Calculated properties

At the PET-OMat-S (machine-learned potential) level, CdAu$_2$Sn (No. 225) shows a lowest zone-center optical phonon frequency (negative if imaginary) of 54.13 1/cm.

According to r2SCAN, Sc$_2$HfN (No. 71) has a lowest zone-center optical phonon frequency (negative if imaginary) of 161.1 1/cm.

According to PET-OMat-S (machine-learned potential), Al2HfN (Immm) has a lowest zone-center optical phonon frequency (negative if imaginary) of 152.9 1/cm.

According to PBEsol, SrMgAgZn (No. 160) has a lowest zone-center optical phonon frequency (negative if imaginary) of 77.97 1/cm, a phonon-limited basal-plane resistivity at 300 K of 11.04 uOhm cm, a phonon-limited resistivity along the c axis at 300 K of 19.94 uOhm cm, an electron-phonon coupling strength λ of 0.344 and an average distance an electron travels between collisions at 300 K of 10.65 nm.